With r2SCAN, we obtain for recoil-free γ-ray resonance absorption by gold-197 in Au1 In4 Mg5 [No. 123] a QS(Au) of 0.70 mm/s, a principal EFG component Vzz at the Au site of 6.58 ×10²¹ V/m² and an asymmetry parameter of the electric field gradient at Au of 0.00. With r2SCAN, we obtain for recoil-free γ-ray resonance absorption by gold-197 in Au1 Cu2 Ga1 [No. 119] a QS(Au) of -0.12 mm/s, a principal EFG component Vzz at the Au site of -1.09 ×10²¹ V/m² and an asymmetry parameter of the electric field gradient at Au of 0.00.